r2SCAN on r2SCAN+rVV10 geometries run on clean monoclinic ZrO₂(1̄11) slab, C atom (bonded to H and 3 F) of intact adsorbed CHF3, coverage = 0.75/nm2 (remark: less sure, as electrons probably drifted into a level that the hole pulls down) finished: C Bader charge (core-hole state, incl. hole charge) = 0.86 e, increase in the adsorbate's Bader electron population with the core hole (an overestimate of the charge transfer) = 0.16
r2SCAN on r2SCAN+rVV10 geometries run on uncovered (110) face of molybdenum, C atom (in CH3Zn; bonded to 3 H and Zn) of reacted ZnMe2 (split into CH3Zn (on Mo) and CH3 (on Mo)), coverage = 0.89/nm2 (remark: other products may be lower) finished: ground-state QTAIM charge of C = -0.40 e
r2SCAN on r2SCAN+rVV10 geometries run on uncovered (110) face of tungsten, C atom (bonded to 2 H, N and C; one of 2 alike) of intact adsorbed trimethyl(pyrrolidino)silane, coverage = 0.88/nm2 finished: ground-state QTAIM charge of C = 0.30 e, C Bader charge (core-hole state, incl. hole charge) = -0.77 e, increase in the adsorbate's Bader electron population with the core hole (an overestimate of the charge transfer) = 0.46
r2SCAN on r2SCAN+rVV10 geometries run on clean (010)-oriented NiSi surface (Pnma convention, b shorter than a and c), C atom (bonded to 2 H, N and C; one of 4 alike) of intact adsorbed Zr(NEtMe)4, coverage = 0.44/nm2 (remark: the thin slab distorts; the surface is metastable, as it has a lower form; partly dissociated, with a bond stretched by over 18%; a charge-transfer final state, so the main line may lie higher) finished: C Bader charge (core-hole state, incl. hole charge) = -0.75 e, increase in the adsorbate's Bader electron population with the core hole (an overestimate of the charge transfer) = 0.51
r2SCAN on r2SCAN+rVV10 geometries run on clean monoclinic HfO₂(001) slab, C atom (in C4F4; bonded to F and C, and to O of the surface) of reacted hexafluorobutadiene (split into C4F4 (on Hf and O) and 2 × F (on Hf)), coverage = 0.95/nm2 (remark: the surface is metastable, as it has a lower form; other products may be lower; less sure, as electrons probably drifted into a level that the hole pulls down) finished: C Bader charge (core-hole state, incl. hole charge) = 0.49 e, increase in the adsorbate's Bader electron population with the core hole (an overestimate of the charge transfer) = 1.05
DFT-r2SCAN run on 4H-silicon carbide, vanadium incorporated on the silicon sublattice neighboring beryllium incorporated on the silicon sublattice, 4H polytype, charge -1, on the Si site with 4 C at 1.88 to 1.89 Å and the Si site with 4 C at 1.89 to 1.90 Å, atom: C with 1 V at 1.83 Å, 2 Si at 1.85 to 1.86 Å and 1 Be at 2.05 Å, 1.8 Å from the defect finished: C Bader charge q (ground state) = -2.15 e, change in C Bader charge relative to the perfect crystal = 0.58 e
r2SCAN on r2SCAN+rVV10 geometries run on bare TiO₂ anatase (101) surface, C atom (in C2H6N; bonded to 3 H and N; one of 4 alike) of the adsorbed product of the step Hf(NMe2)3* → Hf(NMe2)2* + NMe2* (earlier: Hf(NMe2)4 dissociates at its bond to NMe2), coverage = 0.86/nm2 (remark: the product may have lower forms) finished: ground-state QTAIM charge of C = 0.28 e, C Bader charge (core-hole state, incl. hole charge) = -0.78 e, increase in the adsorbate's Bader electron population with the core hole (an overestimate of the charge transfer) = 0.24, spread of the C 1s initial-state shifts across like atoms (highest minus lowest) = 0.32 eV
r2SCAN on r2SCAN+rVV10 geometries run on uncovered (0001) face of ruthenium, C atom (bonded to 2 H and 2 C) of intact adsorbed Si(nPr)(OMe)3, coverage = 0.63/nm2 finished: ground-state QTAIM charge of C = 0.12 e, C Bader charge (core-hole state, incl. hole charge) = -1.04 e, increase in the adsorbate's Bader electron population with the core hole (an overestimate of the charge transfer) = 0.34
r2SCAN on r2SCAN+rVV10 geometries run on α-cristobalite SiO2(101) with 4.9 single silanols per nm², C atom (in C3H7O2V; bonded to 3 H and C; one of 2 alike) of the adsorbed product of the step O-VO(OiPr)2* + H → O-VO(OiPr)* + iPrOH (earlier: VO(OiPr)3 binds at O-H and loses OiPr as iPrOH), coverage 0.61 per nm² (remark: the product may have lower forms) finished: ground-state QTAIM charge of C = 0.00 e, C Bader charge (core-hole state, incl. hole charge) = -1.08 e, increase in the adsorbate's Bader electron population with the core hole (an overestimate of the charge transfer) = 0.11
r2SCAN on r2SCAN+rVV10 geometries run on bare Rh(111), C atom (bonded to 3 C and Ru) of intact adsorbed Ru(EtCp)2, coverage 1.01 per nm² (remark: partly dissociated, with a bond stretched by over 18%) finished: ground-state QTAIM charge of C = -0.07 e
r2SCAN on r2SCAN+rVV10 geometries run on bare Ge(100) p(2×2) surface with tilted dimers, C atom (in C6H18N3Sn; bonded to 3 H and N; one of 6 alike) of the adsorbed product of the step Sn(NMe2)4 → Sn(NMe2)3* + NMe2*, coverage = 0.78/nm2 (remark: the product may have lower forms) finished: ground-state QTAIM charge of C = 0.32 e, C Bader charge (core-hole state, incl. hole charge) = -0.80 e, increase in the adsorbate's Bader electron population with the core hole (an overestimate of the charge transfer) = 0.26, spread of the C 1s initial-state shifts across like atoms (highest minus lowest) = 0.19 eV
r2SCAN on r2SCAN+rVV10 geometries run on bare Si₀.₅Ge₀.₅(100) slab with surface dimers buckled in a p(2 × 2) pattern, C atom (bonded to 2 H, O and C) of intact adsorbed EtOH, coverage = 0.82/nm2 (remark: one random arrangement of the alloy; less sure, as electrons probably drifted into a level that the hole pulls down) finished: C Bader charge (core-hole state, incl. hole charge) = -0.67 e, increase in the adsorbate's Bader electron population with the core hole (an overestimate of the charge transfer) = 0.25
r2SCAN on r2SCAN+rVV10 geometries run on adsorbate-free β-Si₃N₄(0001), C atom (bonded to 3 C) of intact adsorbed Ru(EtCp)2, coverage = 0.67/nm2 (remark: the surface is metastable, as it has a lower form; partly dissociated, with a bond stretched by over 18%) finished: ground-state QTAIM charge of C = -0.08 e
r2SCAN on r2SCAN+rVV10 geometries run on uncovered (100) face of copper, C atom (in C6H18N3Sn; bonded to 3 H and N; one of 6 alike) of reacted Sn(NMe2)4 (split into C6H18N3Sn (on Cu) and C2H6N (on Cu)), coverage = 0.99/nm2 (remark: other products may be lower) finished: ground-state QTAIM charge of C = 0.38 e, C Bader charge (core-hole state, incl. hole charge) = -0.75 e, increase in the adsorbate's Bader electron population with the core hole (an overestimate of the charge transfer) = 0.60, spread of the C 1s initial-state shifts across like atoms (highest minus lowest) = 0.41 eV
r2SCAN on r2SCAN+rVV10 geometries run on O-terminated TiN(111) (1 ML of O on the sites of the next N layer, with H on one third of the O atoms), C atom (in C8H27HfN4; bonded to 3 H and N; one of 8 alike) of reacted Hf(NMe2)4 (turned into C8H27HfN4 (with H3 from the slab, on O)), coverage = 0.62/nm2 (remark: an idealized termination; other products may be lower) finished: ground-state QTAIM charge of C = 0.27 e, spread of the C 1s initial-state shifts across like atoms (highest minus lowest) = 0.47 eV
r2SCAN on r2SCAN+rVV10 geometries run on hydroxylated α-Al₂O₃(0001) surface with 15.3 bridging OH groups per nm², C atom (in C4H10O2Sb; bonded to 3 H and C; one of 2 alike) of the adsorbed product of the step O-H* + Sb(OEt)3 → O-Sb(OEt)2* + EtOH, coverage = 0.73/nm2 (remark: the product may have lower forms) finished: ground-state QTAIM charge of C = -0.02 e, spread of the C 1s initial-state shifts across like atoms (highest minus lowest) = 0.06 eV